Calculated properties

At the HSE06 + spin-orbit coupling level, monoclinic InBiSe2 (C2/m, monoclinic) shows a undoped conductivity over relaxation time (third, 300 K) of 5.5 ×10¹⁸ per Ω m s, a undoped conductivity over relaxation time (third, 600 K) of 5.6 ×10¹⁸ per Ω m s and a undoped conductivity over relaxation time (third, 900 K) of 5.9 ×10¹⁸ per Ω m s.
According to PBEsol+U, MgNiP2O7 (C2) (remark: signs depend on the cell's orientation) has a piezoelectric stress coefficient (e14) of -0.26 C/m², a piezoelectric stress coefficient (e16) of -0.36 C/m², a piezoelectric stress coefficient (e21) of 0.17 C/m², a piezoelectric stress coefficient (e22) of -0.06 C/m², a piezoelectric stress coefficient (e23) of 0.13 C/m² and a piezoelectric stress coefficient (e25) of -0.06 C/m².
According to r2SCAN, orthorhombic lanthanum disulphide (Pnma, orthorhombic) (at 600 K) has a cubic forces at classical thermal displacements percent of harmonic of 25, a four phonon percent of heat carrying phonons scattering of 8 and a tunnelling percent of conductivity of 16.
According to r2SCAN, CaLaMgNbO6 (Cm) has an elastic constant (C46) of -0.7 GPa.
According to HSE06 + spin-orbit coupling, conduction electrons in hexagonal Ba2NO6H3 (P-62m, hexagonal) (remark: The electrons are so heavy that they may hop rather than move in bands, which the calculation assumes) has a Seebeck coefficient at 600 K (doping 1e+18 per cm³) of -761 μV/K, a Seebeck coefficient at 600 K (doping 1e+19 per cm³) of -563 μV/K, a Seebeck coefficient at 600 K (doping 1e+20 per cm³) of -366 μV/K and a Seebeck coefficient at 600 K (doping 1e+21 per cm³) of -173 μV/K.
At the r2SCAN level, AgSe2 (Pnnm) shows a phonon energy below which half of the resistivity at 77 K lies of 7.9 meV.
According to r2SCAN, monoclinic zinc bisulfate (P21/c, monoclinic) has a vibrational free energy (50 K) of 127 meV/atom, a vibrational free energy (100 K) of 125 meV/atom, a vibrational free energy (200 K) of 117 meV/atom, a vibrational free energy (298 K) of 103 meV/atom, a vibrational free energy (600 K) of 32 meV/atom and a vibrational free energy (1000 K) of -108 meV/atom.
At the r2SCAN level, orthorhombic Ga4Ca3O9 (Cmm2, orthorhombic) (remark: without LO-TO splitting) shows a highest zone-center phonon frequency of 784 cm-1.
According to r2SCAN, cubic palladium triphosphide (Im-3, cubic) has a mean linear thermal expansion (100 K) of 4.0 ppm/K, a mean linear thermal expansion (200 K) of 7.4 ppm/K, a mean linear thermal expansion (300 K) of 8.6 ppm/K, a mean linear thermal expansion (400 K) of 9.2 ppm/K, a mean linear thermal expansion (500 K) of 9.5 ppm/K and a mean linear thermal expansion (700 K) of 9.8 ppm/K.
According to r2SCAN+rVV10, tetragonal AlInSe2 (I4/mcm, tetragonal) has a rms displacement at 298 K (In, c) of 0.126 Å, a rms displacement at 298 K (In, perpendicular to c) of 0.143 Å, a rms displacement at 298 K (Al, c) of 0.085 Å, a rms displacement at 298 K (Al, perpendicular to c) of 0.114 Å, a rms displacement at 298 K (Se, c) of 0.100 Å and a rms displacement at 298 K (Se, perpendicular to c) of 0.106 Å.
According to r2SCAN, tetragonal Zr3Ba8Sb4O24 (I4/mmm, tetragonal) (at 600 K) has a median free path (heat carriers) of 23 nm, a median speed (heat carriers) of 3.1 km/s and a median lifetime (heat carriers) of 6.1 ps.
According to r2SCAN, cubic Cs3P6N11 (P4132, cubic) (at 300 K) has a frequency below which heat is carried (50%) of 55 cm-1 and a frequency below which heat is carried (90%) of 435 cm-1.